First-principles data

formula, space group, system, method, lowest optical phonon at the zone centre (negative if imaginary) [cm⁻¹]
ordered ZnS0.5Se0.5, I-42d, -0.5% (110) biaxial strain, Stillinger-Weber (force field), 124.0
TiCoSi, P-62m, under uniaxial strain of -1.2% in the [11-20] direction, r2SCAN meta-GGA, 101.4
TaTiW3, I4mm, -, SevenNet-l3i5 (machine-learned potential), 89.58
Li2TiCl6, R-3, constrained to the Li2HfCl6 lattice, SevenNet-l3i5+D3(BJ) (machine-learned potential), 88.02